Simulation summary

At the r²SCAN+rVV10 level, Rb2PdCrS4 [Fddd, orthorhombic] shows a calculated band gap of 0.4 eV.
According to hybrid DFT (HSE06), ZrHSCl [R3m, rhombohedral] has a calculated band gap of 3.0 eV.
According to hybrid DFT (HSE06), Cs2InVBr6 [Fm-3m, cubic] has a calculated band gap of 1.3 eV.
According to hybrid DFT (HSE06), Sr2(CN2)ICl [Cm, monoclinic] has a calculated band gap of 5.2 eV.
At the hybrid DFT (HSE06) level, Zn2SiO4 [Pbca] shows a calculated band gap of 4.7 eV. Experiment gives Zn2SiO4 (willemite, R-3) a band gap of 5.4 eV.
At the DFT (r2SCAN) level, Hf3Mo [Immm, orthorhombic] shows a calculated band gap of 0.0 eV.
At the hybrid DFT (HSE06) level, Eu(IO3)2 [C2/c, monoclinic] shows a calculated band gap of 0.9 eV.
At the r²SCAN+rVV10 level, CrNb2S6 [C2/m, monoclinic] shows a calculated band gap of 0.0 eV.
According to hybrid DFT (HSE06), Cs2CaV2O7 [P21/c, monoclinic] has a calculated band gap of 5.1 eV.
According to DFT (r2SCAN), CaTi4Se8 [R-3m] has a calculated band gap of 0.0 eV.
At the DFT (r2SCAN) level, La3Si [Pnma] shows a calculated band gap of 0.0 eV.
At the hybrid DFT (HSE06) level, C12H10N2O5Pb [Cc, monoclinic] shows a calculated band gap of 4.2 eV.